DFT results

## Zn2NiO4 (No. 91)
r2SCAN results
density: 5.99 g/cm³
energy above competing phases: -3 meV/atom
cohesive energy: 4.03 eV/atom

## Cs3SeS4 (No. 2)
r2SCAN+rVV10 results
density: 3.72 g/cm³
energy above competing phases: 51 meV/atom
cohesive energy: 3.08 eV/atom